Computed values

adsorbed Sn6 cluster on the basal plane of monolayer 1T-PtSe2, lowest form found, unreacted with the surface / DFT (PBEsol) (remark: the same calculation in r2SCAN+rVV10 missed its lab check) / binding energy per atom relative to isolated adatoms (positive = bound) 1.05 eV / detachment energy of one atom to an isolated adatom 1.46 eV / fragmentation energy, N → 4 + 2 atoms, both fragments adsorbed 2.10 eV / fragmentation energy, N → 3 + 3 atoms, both fragments adsorbed 2.16 eV
[Ce(SO4)(OH)(H2O)7]⁺(aq), tricapped trigonal prismatic, singlet, ligand bound by 1 sulfuryl O; ligand, in any protonation state: sulfate / ωB97M-V/SMD//B3LYP-D4 with no outer waters / highest occupied molecular orbital (HOMO) energy -10.174 eV / E(LUMO) (may correspond to a diffuse state) -1.946 eV / continuum solvation free energy ΔG_solv -571.0 kJ/mol / dipole moment relative to the centre of mass 28.56 D